Compound & Space group & Functional & Remark & Top optical phonon [cm-1] \\
\hline
InMgAgSe$_{3}$ & Cm & DFT-PBEsol & without LO-TO splitting & 289 \\